r2SCAN predicts that a vacancy–S defect pair (VZn–SO) in wurtzite ZnO (No. 186) (defect charge of 0) (remark: such values missed their lab check, which had only other elements) has a Zn 2p core-electron binding energy shift ΔCEBE referenced to defect-free bulk (initial-state model, mean of 2 atoms at a distance of 2.4 Å from the defect centre) of 0.66 eV, an initial-state shift in Zn 2p core-electron binding energy (ΔCEBE) from its perfect-crystal value, for a single atom 3.0 Å from the defect center of 1.10 eV, an initial-state shift in Zn 2p core-electron binding energy (ΔCEBE) from its perfect-crystal value, for a single atom 3.1 Å from the defect center of 0.34 eV, a Zn 2p core-electron binding energy shift ΔCEBE referenced to defect-free bulk (initial-state model, mean of 2 atoms at a distance of 3.4 Å from the defect centre) of -0.32 eV and a Zn 2p core-electron binding energy shift ΔCEBE referenced to defect-free bulk (initial-state model, mean of 2 atoms at a distance of 3.6 Å from the defect centre) of 0.52 eV.

rev-vdW-DF2 on r2SCAN+rVV10 geometries gives one HCl molecule in amorphous silicon oxycarbide with 9% C and no H (modelled as Si42C10O64) (remark: not checked against measurements; the glass is a bond-switching model; for the intact gas, which may also react with the glass) an E_sol (most stable site, vs. free gas, < 0 if bound, median of 5 cells) of -0.48 eV.

scalar-relativistic MP2 gives the Cd + In system (two neutral atoms in free space) (lowest-energy state found, with respect to the isolated atoms) (remark: not checked against measurements) a V(r = 1.6 Å) of 21.06 eV, a V(r = 1.8 Å) of 9.022 eV, a V(r = 2 Å) of 3.730 eV, a V(r = 2.2 Å) of 1.379 eV, a V(r = 2.4 Å) of 0.344 eV and a V(r = 2.6 Å) of -0.056 eV.

r2SCAN+rVV10 gives Pca2₁ ZrO2 with 12.5% Tm on cation sites, compensated by vacancies on 3.12% of O sites (fully relaxed Zr28Tm4O62 supercell, one special quasi-random structure) an effective coordination number of Tm of 6.7, an average bond length l_av of Tm of 2.262 Å, an effective coordination number of Zr of 6.5, an average bond length l_av of Zr of 2.139 Å, an effective coordination number of O of 3.4 and an average bond length l_av of O of 2.151 Å.

r2SCAN+rVV10 predicts that a free-standing (100) film of 4 cation layers cut from rock salt (Fm-3m) AlN (bare) (remark: not checked against measurements) has an ECN of cation layer 1 from each surface, averaged over the two sides of 5.0 and an ECN of cation layer 2 from each surface, averaged over the two sides of 6.0.

RPBE gives the Σ3 (111)[1-10] symmetric tilt grain boundary in CsCl-type NiAl (0 K tensile test along the boundary normal without Poisson contraction, 32-site bicrystal, smallest width 4.0 Å, boundary separation 14 Å, cutoff energy 450 eV, strain referenced to the pristine bicrystal length, tensile positive) (remark: not fully relaxed) a normal stress at 18.75% elongation of 13.9 GPa, a normal stress at 19.5% elongation of 14.3 GPa and a normal stress at 21% elongation of 14.1 GPa.

PBEsol gives Co at the Σ5 (310)[001] symmetric tilt grain boundary of Cu (fcc) (solute coverage 1.24 atoms/nm²) (remark: the same calculation in r2SCAN missed its lab check; the functionals disagree on the sign) an energy change on moving the solute from its most stable bulk Cu site to the most stable segregation site (negative if bound) of 0.17 eV.

r2SCAN gives a-InGaZnO (In:Ga:Zn = 2:2:1) with one O atom replaced by N (charge state 0, N–Ga bond length 1.92 Å, N–In bond lengths 2.10 and 2.11 Å) (remark: a learned potential made the glass) an AIM charge q(N) of that atom of -1.13 e.

r2SCAN ΔSCF on r2SCAN+rVV10 geometries predicts that an O atom (in Cl2HOZr; bonded to H and Zr; donating an H bond to O) of the adsorbed product of the step O-ZrCl3* + H2O → O-ZrCl2(OH)* + HCl (earlier: ZrCl4 binds at O-H and loses Cl as HCl) on α-cristobalite SiO2(101) with 4.9 single silanols per nm² (coverage 0.61 per nm²) (remark: not checked against measurements; the product may have lower forms) has an oxygen 1s core-electron binding energy shift (ΔCEBE) from O bonded to 2 H in gaseous H2O of -2.97 eV, an O 1s BE shift, initial-state part (reference: O bonded to 2 H in gas-phase H2O) of -0.08 eV and a final-state contribution to the O 1s core-level shift relative to O bonded to 2 H in gas-phase H2O of -2.89 eV.

harmonic transition-state theory on optB88-vdW//rev-vdW-DF2 gives the C–C scission step star-C4* → CCC* + C* on the Si-terminated (10-12) facet of NbSi2 (star-C4: three bare carbon atoms around a fourth) (remark: the same calculation in rev-vdW-DF2 missed its lab check on barriers; the surface itself rearranges; a lower minimum than the products' lies just after the saddle) a 300 °C reverse rate constant per site at unit coverages, log10(k/s⁻¹) of 5.0.

a collision-limit estimate on PBE0-D3(BJ) predicts that the gas-phase reaction Ru(C4H6)(CO)3 → Ru(C4H6)(CO)2 + CO (C4H6: butadiene) (remark: not checked against measurements) has a log10 of an upper bound on the high-pressure rate constant in s⁻¹ at 200 °C of -1.2, a log10 of an upper bound on the high-pressure rate constant in s⁻¹ at 300 °C of 2.2 and a log10 of an upper bound on the high-pressure rate constant in s⁻¹ at 400 °C of 4.6.

transition-state theory on HSE06-D3(BJ) on r2SCAN+rVV10 geometries gives one He atom on free-standing graphene with a Stone-Wales defect (remark: not checked against measurements; rough, by a factor of ten or more; no tunnelling) a base-10 logarithm of the membrane-crossing rate per opening in s⁻¹ from the gas phase at 1 bar and 25 °C of -88.3 and a base-10 logarithm of the membrane-crossing rate per opening in s⁻¹ from the gas phase at 1 bar and 400 °C of -35.5.

HSE06 on r2SCAN geometries predicts that the 3C polytype of SiC (F-43m) with boron substituting for 3.7% of the silicon at a dopant density of 1.8×10²¹ cm⁻³ (periodic neutral impurities, r2SCAN lattice of the undoped host, spin-orbit coupling neglected) (remark: not checked against measurements) has a free-hole density normalized to the dopant density (p/N_dop) of 1 and a theoretical host E_g without dopants of 2.224 eV.

ωB97M-V//ωB97X-D3(BJ) gives gaseous TiF4(C2H4) (name: (ethylene)tetrafluorotitanium) an adiabatic minus vertical energy of the cation (relaxed cation is a loose complex of fragments) of -1.08 eV and an energy change of the anion on relaxation from the neutral geometry (anion consists of weakly bound fragments) of -1.01 eV.

rev-vdW-DF2//r2SCAN+rVV10 gives the reaction AcOH → OAc* + H* (by O-H scission; AcOH = acetic acid) on a-TiO2 with an OH site density of 4.1 sites/nm² (slab cell with a surface area of 1.46 nm²) (remark: not checked against measurements; one patch of a glass that a learned potential made) a ΔE_r for forming the adsorbed products from the non-interacting reactants of -1.04 eV.

PBE0-D3(BJ)/SMD//B3LYP-D4 gives the aqueous cleavage of the Si-O bond of Si(OPO(OH)2)(OSiH3)2-OSiH3 (a cluster model of SiO2) by F⁻ (plus 3 explicit H2O, etchant conc. 1 M, proceeding associatively) (remark: this method missed its lab check; the change with temperature is unreliable) a per-bond log10 TST rate (rate in s⁻¹) for 1 M etchant at T = 80 °C of 8.2.

r2SCAN+rVV10//rev-vdW-DF2 gives the reaction CHCHCHCC* → CHCHCH* + C2* on Si-terminated hexagonal MoSi2(10-11) (remark: the same calculation in rev-vdW-DF2 missed its lab check) an activation barrier relative to the adsorbed reactant of 2.38 eV.

HSE06-D3(BJ)//r2SCAN+rVV10 with a ωB97M-V cluster correction predicts that the reaction GeH4(g) → GeH3* + H* (dissociative adsorption) at two bonded surface atoms (bare Si and bare Si) on H/Si(110) surface, H-covered everywhere but the reaction site (lateral cell area of 1.25 nm²) (remark: not checked against measurements) has an adsorption energy of the reactant before it reacts (negative values mean binding) of -0.42 eV and a reaction energy ΔE, separated reactants → product of -2.53 eV.

r2SCAN + Boltzmann transport with a constant mean free path predicts that parkerite-type Bi2Rh3S2 (DFT structure at the r2SCAN level, a axis longest and c shortest) (remark: not checked against measurements) has a transverse Lorentz-force magnetoresistance Δρ/ρ (mean over three axes, B × MFP = 100 T nm) of 1.2 %, a transverse Lorentz-force magnetoresistance Δρ/ρ (mean over three axes, B × MFP = 1000 T nm) of 43 %, a longitudinal orbital MR ratio [ρ(B) − ρ(0)]/ρ(0) at Bℓ = 100 T nm, three-axis mean of 0.44 % and a longitudinal orbital MR ratio [ρ(B) − ρ(0)]/ρ(0) at Bℓ = 1000 T nm, three-axis mean of 12 %.

ωB97X-D3(BJ) gives the transition state for the gas-phase ligand-exchange reaction SiCl(CH3)3 + BH3 → SiHCl(CH3)2 + BH2CH3 (reaction path with spin multiplicity 1) a d(B–C) of the forming bond of 1.68 Å and a MBO(B···C) for the bond being formed of 0.85.

r2SCAN predicts that Sn migration by the vacancy mechanism in monoclinic ZrO2 (P21/c) (path: the lowest for long-range travel along one line, on Zr's site, paired with a vacancy of Zr, charge -4) (remark: a rival form or path lies close; not checked against measurements) has a migration energy E_m at ΔV/V_0 = -1.5% (hydrostatic) of 2.299 eV, a migration energy E_m at ΔV/V_0 = +1.5% (hydrostatic) of 2.413 eV, a migration energy at -2% biaxial strain in the (001) plane of 2.436 eV, a migration energy at +2% biaxial strain in the (001) plane of 2.219 eV, a migration energy at -1% strain under uniaxial stress along [100] of 2.338 eV and a migration energy at +1% strain under uniaxial stress along [100] of 2.398 eV.

ωB97M(2)//PBE0-D3(BJ) predicts that the gas-phase reaction CoBr2 + SiH4 → CoHBr + SiH3Br (remark: not checked against measurements; the saddle lies below the separated products; oxidative addition wasn't searched) has an enthalpy of activation at 298 K (one step, relative to separated reactants) of 83.3 kJ mol⁻¹.

transition-state theory on r2SCAN-D4//PBE0-D3(BJ) gives the gas-phase reaction TeH(nPr) → Te + C3H8 (remark: not checked against measurements; the products need a change of spin) a log10 k_uni (s⁻¹) in the high-pressure limit at 200 °C of -4.0, a log10 k_uni (s⁻¹) in the high-pressure limit at 300 °C of -1.0 and a log10 k_uni (s⁻¹) in the high-pressure limit at 400 °C of 1.1.

HSE06 on r2SCAN geometries gives a Ga atom (bonded to 6 O; to 5 O without the defect; 3.74 Å from the defect) at interstitial H (charge -1; as H on metal; nearest metals Ga at 1.5 Å, Ga at 3.0 Å, Ga at 3.1 Å, Ga at 3.1 Å and Ga at 3.2 Å) in glassy Ga2O3 (remark: such values missed their lab check; a learned potential made the glass; usually not the lowest form at this charge; the sign means little, as η is near 1) a ⁷¹Ga quadrupolar coupling constant C_Q of -15.7 MHz.

r2SCAN predicts that an O atom (bonded to 1 In and 2 Ga; 3.63 Å from the defect) at interstitial H (charge -1; as a hydroxyl; nearest metals Ga at 2.3 Å, Zn at 2.5 Å, Ga at 2.8 Å, Zn at 2.8 Å and Ga at 2.9 Å) in amorphous InGaZnO_x (In/Ga/Zn molar ratio 1/3/2) (remark: such values missed their lab check; a learned potential made the glass; metals trap two of the electrons, and in HSE06 such forms are almost never as stable as charge +1; the sign means little, as η is near 1) has a ¹⁷O C_Q of -3.10 MHz and an asymmetry parameter η of the electric field gradient tensor of 0.95.

r2SCAN+rVV10//rev-vdW-DF2 gives CH3CHCH3 adsorbate on the silicon-terminated (111) face of TiSi2 in the C54 structure (remark: the same calculation in rev-vdW-DF2 missed its lab check) a ΔE_form (ref. CH4(g) and H2(g)) of 1.59 eV.

LAK on r2SCAN geometries gives the R3m phase of InGaZnO4 with niobium impurities occupying 6.25% of the gallium lattice sites (7.7×10²⁰ per cm³) (gallium and zinc occupying different crystal layers, neutral dopant superlattice, r2SCAN cell parameters of the undoped host, site symmetry m (C_s), SOC excluded) (remark: not checked against measurements; another form is close in energy, and other methods may prefer it; one dopant per cell can't show mixed charge states) a free-electron count per dopant of 1.

LAK ΔSCF on r2SCAN geometries predicts that a Ga atom (neighbours O at 1.87, 1.94 and 1.94 Å; H at 1.59 Å; nearest metal Zn at 2.81 Å; 1.59 Å from the defect) at interstitial H (charge -1; as H on metal; nearest metals Ga at 1.6 Å, Ga at 2.3 Å, Zn at 2.6 Å, Zn at 3.1 Å and Zn at 3.3 Å) in amorphous InGaZnO_x (In/Ga/Zn molar ratio 1/3/6) (remark: not checked against measurements; a learned potential made the glass; usually not the lowest form at this charge; without the cell's charged background, about 0.2 eV higher per unit of positive charge) has a core-electron binding energy shift ΔCEBE of Ga 2p from the Ga mean in the defect-free film of -0.18 eV.

PBE0-D3(BJ) predicts that gaseous [Cu(NEt2)]2 has a r(Cu-N) between the central atom and the ligand of 2.004 Å, an IAO net atomic charge on the central copper atom of 0.53 e, a central-atom Cu charge from Bader charge analysis of 0.48 e and a M–M distance, where M is the central atom of 2.270 Å.

LDA predicts that In- and Ta-codoped o-Hf0.5Zr0.5O2 (Pca2₁), In at 12.5% and Ta at 12.5% of the cation sublattice (no applied stress, random alloy modelled by one Hf12Zr12In4Ta4O64 SQS, single-domain, axis convention: 1 the longest axis, 3 parallel to P on the fluorite-referenced branch) (remark: not checked against measurements) has a stiffness coefficient C44 of 88 GPa, a stiffness coefficient C55 of 88 GPa and a stiffness coefficient C66 of 127 GPa.

HSE06 on r2SCAN geometries gives B_Si at the Si core of the basal-plane 90° Shockley partial dislocation in SiC (No. 186) (4H polytype, Burgers vector 1/3⟨1-100⟩, line along ⟨11-20⟩, glide plane (0001), core structure: glide set, with the double-period reconstruction, one defect per 12.3 Å of line) (remark: the same calculation in r2SCAN missed its lab check in Si) an E_b to the dislocation (E_b > 0 attractive), E_F at midgap, q_core = +1, q_bulk = -1 of 0.99 eV, a defect–dislocation interaction energy at defect charge q = 0, with attraction counted as positive of 2.20 eV and a defect–dislocation interaction energy at defect charge q = -1, with attraction counted as positive of 0.60 eV.

r2SCAN gives a Si vacancy (VSi) in CoSi (No. 198) (remark: it's magnetic in only some functionals) an Ω_rel (supercell size: 216 sites) of -0.7 Å^3 and a d_min(vacancy–Co) of 2.30 Å.